When P63/mmc Tl(0001) on P63/mmc MoTe2(0001) is calculated with r2SCAN+rVV10, the minimum atom–atom distance between film and substrate is 3.70 Å and the potential step due to the interface dipole is -0.575 eV.
We ran r2SCAN+rVV10 on Cmcm VB(010) on Fm-3m CaF2(110), fit 3 and found that its minimum atom–atom distance between film and substrate is 2.01 Å and its potential step due to the interface dipole is 2.18 eV.
When Ba2CaWO6(101) with an Au(111) overlayer, lattice match 3 is calculated with r2SCAN+rVV10, the minimum atom–atom distance between film and substrate is 3.00 Å and the potential step due to the interface dipole is 1.72 eV.
We ran r2SCAN+rVV10 on P4/mmm TiAl(001) on Pnma GeS(100) and found that its minimum atom–atom distance between film and substrate is 2.32 Å and its potential step due to the interface dipole is 0.196 eV.
We ran r2SCAN+rVV10 on Fm-3m Pd(110) on Imma MgB7(010), fit 3 and found that its minimum atom–atom distance between film and substrate is 2.09 Å and its potential step due to the interface dipole is 0.989 eV.
We ran r2SCAN+rVV10 on FeSi(110) with a Cu(110) overlayer and found that its minimum atom–atom distance between film and substrate is 2.36 Å and its potential step due to the interface dipole is -0.773 eV.
We ran r2SCAN+rVV10 on Na2S(111) with a MnGa(101) overlayer and found that its minimum atom–atom distance between film and substrate is 2.46 Å and its potential step due to the interface dipole is 2.25 eV.
When Fm-3m ZrC(100) on F-43m ErAuSn(100) is calculated with r2SCAN+rVV10, the minimum atom–atom distance between film and substrate is 2.11 Å and the potential step due to the interface dipole is 0.149 eV.
We ran r2SCAN+rVV10 on LaTaO4(001) with a TiC(100) overlayer and found that its minimum atom–atom distance between film and substrate is 2.08 Å and its potential step due to the interface dipole is 1.09 eV.
When BaMg2P2(0001) with a tetragonal YSi2(101) overlayer, lattice match 3 is calculated with r2SCAN+rVV10, the minimum atom–atom distance between film and substrate is 2.70 Å and the potential step due to the interface dipole is -0.192 eV.
When HfO2(011) (Pbca) with an Ag(111) overlayer is calculated with r2SCAN+rVV10, the minimum atom–atom distance between film and substrate is 2.29 Å and the potential step due to the interface dipole is 0.463 eV.
When Cmcm LaRh(010) on Fm-3m Li2S(111) is calculated with r2SCAN+rVV10, the minimum atom–atom distance between film and substrate is 2.52 Å and the potential step due to the interface dipole is 1.13 eV.
When I41/amd Mo2N(101) on Fm-3m CaF2(111) is calculated with r2SCAN+rVV10, the minimum atom–atom distance between film and substrate is 2.17 Å and the potential step due to the interface dipole is 1.31 eV.
When Sr2TiO4(001) with a ScSe(100) overlayer is calculated with r2SCAN+rVV10, the minimum atom–atom distance between film and substrate is 1.96 Å and the potential step due to the interface dipole is 1.88 eV.
When P63/mmc Cr2AlC(0001) on P4/nmm ThOS(001) is calculated with r2SCAN+rVV10, the minimum atom–atom distance between film and substrate is 2.23 Å and the potential step due to the interface dipole is -0.00409 eV.
We ran r2SCAN+rVV10 on Pm-3m TmTl(111) on Fm-3m Rb2Te(111) and found that its minimum atom–atom distance between film and substrate is 3.12 Å and its potential step due to the interface dipole is 2.13 eV.
When Sb2Se3(101) with a TiAlN2(110) [rock salt (100)] overlayer, lattice match 2 is calculated with r2SCAN+rVV10, the minimum atom–atom distance between film and substrate is 2.46 Å and the potential step due to the interface dipole is -2.12 eV.
We ran r2SCAN+rVV10 on Y6WO12(11-20) with a Sr(10-11) overlayer and found that its minimum atom–atom distance between film and substrate is 2.32 Å and its potential step due to the interface dipole is 1.58 eV.
We ran r2SCAN+rVV10 on Fm-3m Pt(110) on Pbam Pb3O4(100) and found that its minimum atom–atom distance between film and substrate is 2.02 Å and its potential step due to the interface dipole is 0.307 eV.
We ran r2SCAN+rVV10 on Cu2SnS3(010) with an YH2(110) overlayer and found that its minimum atom–atom distance between film and substrate is 2.66 Å and its potential step due to the interface dipole is -3.55 eV.
We ran r2SCAN+rVV10 on SiS2(010) with a CoS2(100) overlayer and found that its minimum atom–atom distance between film and substrate is 2.81 Å and its potential step due to the interface dipole is 0.500 eV.
When KZnF3(100) with a TaNi2(112) overlayer is calculated with r2SCAN+rVV10, the minimum atom–atom distance between film and substrate is 1.93 Å and the potential step due to the interface dipole is -1.40 eV.
We ran r2SCAN+rVV10 on In4Se3(010) with a LaS(100) overlayer and found that its minimum atom–atom distance between film and substrate is 3.10 Å and its potential step due to the interface dipole is -1.96 eV.
When P-62m Pd2Ge(10-11) on Fm-3m CaO(100) is calculated with r2SCAN+rVV10, the minimum atom–atom distance between film and substrate is 2.16 Å and the potential step due to the interface dipole is 1.65 eV.
When MnTiO3(0001) with an Ag(111) overlayer is calculated with r2SCAN+rVV10, the minimum atom–atom distance between film and substrate is 2.69 Å and the potential step due to the interface dipole is 0.950 eV.
When Ge(100) with a MnO2(100) overlayer is calculated with r2SCAN+rVV10, the minimum atom–atom distance between film and substrate is 1.81 Å and the potential step due to the interface dipole is 2.43 eV.
We ran r2SCAN+rVV10 on MgV2O6(10-1) with a Li(100) overlayer and found that its minimum atom–atom distance between film and substrate is 1.74 Å and its potential step due to the interface dipole is -2.07 eV.
We ran r2SCAN+rVV10 on Fm-3m Al(111) on P-3m1 Pr2O3(0001) and found that its minimum atom–atom distance between film and substrate is 1.82 Å and its potential step due to the interface dipole is 1.14 eV.
We ran r2SCAN+rVV10 on AlSb(110) with a Ru2Si(010) overlayer and found that its minimum atom–atom distance between film and substrate is 2.44 Å and its potential step due to the interface dipole is 0.519 eV.
When Ag2O(110) with a Nb4O5(100) overlayer is calculated with r2SCAN+rVV10, the minimum atom–atom distance between film and substrate is 1.86 Å and the potential step due to the interface dipole is -0.00169 eV.
We ran r2SCAN+rVV10 on YScO3(001) with a Pt(110) overlayer, lattice match 2 and found that its minimum atom–atom distance between film and substrate is 2.01 Å and its potential step due to the interface dipole is 0.420 eV.
When cubic LaAlO3(110) with an Ag(111) overlayer is calculated with r2SCAN+rVV10, the minimum atom–atom distance between film and substrate is 2.24 Å and the potential step due to the interface dipole is 0.747 eV.